r2SCAN meta-GGA predicts that MgMnHfS4 (Imma) has a Mn 3d orbital occupancy per atom of 5.3, a mean energy of the filled manganese 3d states measured from the valence band edge of -2.89 eV, a Hf 5d orbital occupancy per atom of 2.5, a S 3p orbital occupancy per atom of 5.0 and a mean energy of the filled sulfur 3p states measured from the valence band edge of -3.39 eV.
r2SCAN+rVV10 predicts that La₆ZnBi₂ (P6̄2m, hexagonal) has a Bi 6s orbital occupancy per atom of 1.6, a Bi 6s-band center vs. E_F (occupied states) of -10.92 eV, a Bi 6p orbital occupancy per atom of 3.6 and a Bi 6p-band center vs. E_F (occupied states) of -2.57 eV.
r2SCAN meta-GGA gives Sr₂Rh₄AuSb₃ (P4̄m2, tetragonal) a Rh 4d orbital occupancy per atom of 8.6, a Rh 4d-band center vs. E_F (occupied states) of -2.41 eV, an Au 5d orbital occupancy per atom of 9.7, an Au 5d-band center vs. E_F (occupied states) of -4.52 eV, a Sb 5s orbital occupancy per atom of 1.6 and a Sb 5s-band center vs. E_F (occupied states) of -10.17 eV.
r2SCAN+rVV10 predicts that Cs₃NaAg₂As₂ (Pm, monoclinic) has a Cs 5p orbital occupancy per atom of 6.0, a mean energy of the filled cesium 5p states measured from the valence band edge of -9.40 eV, an Ag 4d orbital occupancy per atom of 9.8, a mean energy of the filled silver 4d states measured from the valence band edge of -3.97 eV, an As 4s orbital occupancy per atom of 1.8 and a mean energy of the filled arsenic 4s states measured from the valence band edge of -9.53 eV.
r2SCAN meta-GGA gives LaNi₂Au₃ (P6/mmm, hexagonal) a La 5d orbital occupancy per atom of 2.1, a La 5d-band center vs. E_F (occupied states) of -3.06 eV, a La 4f orbital occupancy per atom of 0.2, a La 4f-band center vs. E_F (occupied states) of -2.00 eV, a Ni 3d orbital occupancy per atom of 9.0 and a Ni 3d-band center vs. E_F (occupied states) of -1.24 eV.
r2SCAN+rVV10 gives C₆H₁₀O₃ (P3₂, trigonal) a C 2p orbital occupancy per atom of 2.7, a mean energy of the filled carbon 2p states measured from the valence band edge of -4.30 eV, a H 1s orbital occupancy per atom of 0.7, a mean energy of the filled hydrogen 1s states measured from the valence band edge of -4.90 eV, an O 2p orbital occupancy per atom of 4.6 and a mean energy of the filled oxygen 2p states measured from the valence band edge of -3.54 eV.
r2SCAN+U gives KNiInF₆ (P3̄1c, trigonal) a Ni 3d orbital occupancy per atom of 8.1, a mean energy of the filled nickel 3d states measured from the valence band edge of -1.32 eV, a F 2p orbital occupancy per atom of 5.7 and a mean energy of the filled fluorine 2p states measured from the valence band edge of -2.49 eV.
r2SCAN+rVV10 gives Cs₂Gd₂Se₃S (P3m1, trigonal) a Cs 5p orbital occupancy per atom of 6.0, a mean energy of the filled cesium 5p states measured from the valence band edge of -8.21 eV, a Gd 5d orbital occupancy per atom of 1.8, a Gd 4f orbital occupancy per atom of 7.1, a mean energy of the filled gadolinium 4f states measured from the valence band edge of -4.24 eV and a Se 4p orbital occupancy per atom of 4.9.
r2SCAN meta-GGA gives GaOF (Fddd) a F 2p orbital occupancy per atom of 5.5 and a mean energy of the filled fluorine 2p states measured from the valence band edge of -3.54 eV.
r2SCAN meta-GGA predicts that Pd₂Ag₂Bi (C2/m, monoclinic) has a Pd 4d orbital occupancy per atom of 9.5, a Pd 4d-band center vs. E_F (occupied states) of -2.58 eV, an Ag 4d orbital occupancy per atom of 9.8, an Ag 4d-band center vs. E_F (occupied states) of -4.81 eV, a Bi 6s orbital occupancy per atom of 1.8 and a Bi 6s-band center vs. E_F (occupied states) of -11.29 eV.
r2SCAN meta-GGA gives Sc₅Zn₂₄ (I4̄3m, cubic) a Sc 3d orbital occupancy per atom of 2.4, a Sc 3d-band center vs. E_F (occupied states) of -1.83 eV, a Zn 3d orbital occupancy per atom of 10 and a Zn 3d-band center vs. E_F (occupied states) of -7.59 eV.
r2SCAN+U gives Sr₂CoTiO₆ (P4/mmm, tetragonal) a Co 3d orbital occupancy per atom of 6.7, a Co 3d-band center vs. E_F (occupied states) of -5.37 eV, a Ti 3d orbital occupancy per atom of 1.9, a Ti 3d-band center vs. E_F (occupied states) of -3.76 eV, an O 2p orbital occupancy per atom of 5.1 and an O 2p-band center vs. E_F (occupied states) of -2.63 eV.
r2SCAN meta-GGA gives Nb₂NiAu (P4/mmm, tetragonal) a Nb 4d orbital occupancy per atom of 4.4, a Nb 4d-band center vs. E_F (occupied states) of -2.35 eV, a Ni 3d orbital occupancy per atom of 8.8, a Ni 3d-band center vs. E_F (occupied states) of -2.09 eV, an Au 5d orbital occupancy per atom of 9.4 and an Au 5d-band center vs. E_F (occupied states) of -5.83 eV.
r2SCAN meta-GGA predicts that NaRa₄B₃N₆ (Im3̄m, cubic) has a B 2p orbital occupancy per atom of 1.6, a mean energy of the filled boron 2p states measured from the valence band edge of -3.03 eV, a N 2p orbital occupancy per atom of 4.5 and a mean energy of the filled nitrogen 2p states measured from the valence band edge of -2.32 eV.
r2SCAN meta-GGA predicts that MnCoNiGe (F4̄3m, cubic) has a Mn 3d orbital occupancy per atom of 5.7, a Mn 3d-band center vs. E_F (occupied states) of -3.10 eV, a Co 3d orbital occupancy per atom of 7.9, a Co 3d-band center vs. E_F (occupied states) of -2.76 eV, a Ni 3d orbital occupancy per atom of 8.8 and a Ni 3d-band center vs. E_F (occupied states) of -3.03 eV.
r2SCAN meta-GGA predicts that BaAu₂Al₃ (Cmcm, orthorhombic) has a Ba 5p orbital occupancy per atom of 5.9, a Ba 5p-band center vs. E_F (occupied states) of -14.06 eV, an Au 5d orbital occupancy per atom of 9.6, an Au 5d-band center vs. E_F (occupied states) of -5.89 eV, an Al 3p orbital occupancy per atom of 2.6 and an Al 3p-band center vs. E_F (occupied states) of -3.47 eV.
r2SCAN meta-GGA predicts that LaFe₂GeN (Cmcm, orthorhombic) has a Ge 4s orbital occupancy per atom of 1.4, a Ge 4s-band center vs. E_F (occupied states) of -9.30 eV, a Ge 4p orbital occupancy per atom of 3.3, a Ge 4p-band center vs. E_F (occupied states) of -3.12 eV, a N 2p orbital occupancy per atom of 4.1 and a N 2p-band center vs. E_F (occupied states) of -4.01 eV.
r2SCAN+rVV10 predicts that CsCaYBr₆ (P3̄1c, trigonal) has a Cs 5p orbital occupancy per atom of 6.0, a mean energy of the filled cesium 5p states measured from the valence band edge of -6.07 eV, an Y 4d orbital occupancy per atom of 1.7, a Br 4p orbital occupancy per atom of 5.6 and a mean energy of the filled bromine 4p states measured from the valence band edge of -0.85 eV.
r2SCAN meta-GGA predicts that BaPdCuSi (R3m) has a Ba 5p orbital occupancy per atom of 6.0, a Ba 5p-band center vs. E_F (occupied states) of -13.99 eV, a Pd 4d orbital occupancy per atom of 9.4, a Pd 4d-band center vs. E_F (occupied states) of -3.50 eV, a Cu 3d orbital occupancy per atom of 9.8 and a Cu 3d-band center vs. E_F (occupied states) of -3.20 eV.
r2SCAN meta-GGA predicts that Mg4NiRh (I422) has a Ni 3d orbital occupancy per atom of 9.1, a Ni 3d-band center vs. E_F (occupied states) of -1.34 eV, a Rh 4d orbital occupancy per atom of 9.0 and a Rh 4d-band center vs. E_F (occupied states) of -2.21 eV.
r2SCAN meta-GGA gives CoPa2ZrS5 (Cmc21) a S 3p orbital occupancy per atom of 4.4 and a S 3p-band center vs. E_F (occupied states) of -5.04 eV.
r2SCAN meta-GGA predicts that Y₂Ni₃Ga₄Al (P4̄m2, tetragonal) has a Ga 4p orbital occupancy per atom of 2.4, a Ga 4p-band center vs. E_F (occupied states) of -2.95 eV, an Al 3p orbital occupancy per atom of 2.2 and an Al 3p-band center vs. E_F (occupied states) of -3.71 eV.
r2SCAN meta-GGA predicts that Sc₂Ru₃Zn (R3̄m, rhombohedral) has a Sc 3d orbital occupancy per atom of 1.8, a Sc 3d-band center vs. E_F (occupied states) of -2.01 eV, a Ru 4d orbital occupancy per atom of 7.4, a Ru 4d-band center vs. E_F (occupied states) of -2.58 eV, a Zn 3d orbital occupancy per atom of 9.9 and a Zn 3d-band center vs. E_F (occupied states) of -7.41 eV.
r2SCAN meta-GGA predicts that MnIr₅ (Amm2, orthorhombic) has a Mn 3d orbital occupancy per atom of 5.6, a Mn 3d-band center vs. E_F (occupied states) of -3.01 eV, an Ir 5d orbital occupancy per atom of 7.9 and an Ir 5d-band center vs. E_F (occupied states) of -3.95 eV.